[DD-r2SCAN] α-quartz SiO2, Mg_Si, total magnetic moment 0 μB for q = 0 and 1 μB for q = -1 (remark: it has rearranged away from the named sites; a lower electronic state was found; one vibration describes it poorly; from an extrapolated curve; such barriers missed their lab check, and real ones can be far lower): classical barrier to electron trapping by the defect in charge state 0, from configuration-coordinate curves = 0.05 eV
[DFT-r2SCAN] amorphous InGaZnO4, O atom (bonded to 2 In, 1 Ga and 1 Zn; 3.33 Å from the defect) at interstitial H (charge -1; as H on metal; nearest metals Ga at 1.7 Å, Zn at 1.7 Å, Zn at 2.8 Å, Ga at 3.1 Å and Zn at 3.2 Å) (remark: such values missed their lab check; a learned potential made the glass; usually not the lowest form at this charge): ¹⁷O quadrupole coupling C_Q (eQV_zz/h) = 2.32 MHz, EFG asymmetry parameter η = 0.23
[r2SCAN+rVV10] (2×2)-O/Ru(0001) (0.25 ML, hcp hollow), C atom (in CH3Al; bonded to 3 H and Al) of reacted AlHMe2 (split into CH4Al (on O and Ru) and CH3 (on Ru)), adsorbed at a surface density of 0.99 × 10¹⁴ per cm² (remark: other products may be lower): C–H bond length = 1.09 Å, C–Al bond length = 1.93 Å, height above the topmost non-hydrogen atom of the adsorbate-free surface = 2.8 Å
[ωB97M-V//r2SCAN+rVV10] HfI4 adsorbed on Si(100)-(2×1), with one H on each dimer atom, coverage 0.85 per nm², intact (remark: not checked against measurements): electronic adsorption energy ΔE_ads, exothermic negative = -0.63 eV